Computed values

With DFT-r2SCAN, we obtain for an O atom (bonded to 3 Ga; 3.94 Å from the defect) at interstitial H (charge -1; as H on metal; nearest metals Zn at 1.8 Å, In at 1.9 Å, Ga at 2.6 Å, Zn at 2.7 Å and Ga at 3.4 Å) in reduced-density amorphous InGaZnO4 (ρ = 5.53 g cm⁻³) (remark: such values missed their lab check; a learned potential made the glass; usually not the lowest form at this charge) a quadrupole coupling C_Q of ¹⁷O of 4.90 MHz and a field-gradient asymmetry η of 0.23.